Simulation summary

r²SCAN gives a slab model of the (010) surface of HfCo₆Zn₅ (slab thickness ca. 12 Å, Miller indices {110} in the underlying cubic lattice, Li substitution at the outermost Zn positions) (remark: doubtful: the run may have ended in a false, metastable or unconverged electronic or spin state) an electron work function of 3.29 eV.